Simulation summary

According to transition-state theory on r2SCAN+rVV10, the etch step (*Si)Si(OH)3 + HF(g) → *SiH + SiF(OH)3(g) (HF breaking the last Si-Si back bond; once the site has reacted with 2 H2O) on H-terminated Si(111) with one H per top-layer Si atom (surface unit cell of 1.15 nm²) (remark: this method missed its lab check on barriers) has a log10 of the rate per empty site in s⁻¹ for gas-phase reactant at 1 Torr crossing the barrier at 25 °C of -14.2, a log10 of the rate per empty site in s⁻¹ for gas-phase reactant at 1 Torr crossing the barrier at 250 °C of -7.1, a log10 of the rate per empty site in s⁻¹ for gas-phase reactant at 1 Torr crossing the barrier at 600 °C of -3.3, a log10 of the rate constant (s⁻¹) from the adsorbed state at 25 °C of -12.6, a log10 of the rate constant (s⁻¹) from the adsorbed state at 250 °C of -1.9 and a log10 of the rate constant (s⁻¹) from the adsorbed state at 600 °C of 3.7.